DFT results

A substitutional chlorine impurity at the antimony site (ClSb) in Al8SbAs7 (space group F-43m, No. 216) (atomically ordered alloy) was studied in DD-RSH-CAM, where its shortest Cl–Al bond length, q = +2 equals 2.63 Å, its displacement of Cl from the lattice site in charge state +2 equals 0.03 Å, its shortest Cl–Al bond length, q = +1 equals 2.50 Å, its displacement of Cl from the lattice site in charge state +1 equals 0.23 Å, its shortest Cl–Al bond length, q = 0 equals 2.51 Å and its displacement of Cl from the lattice site in charge state 0 equals 0.28 Å.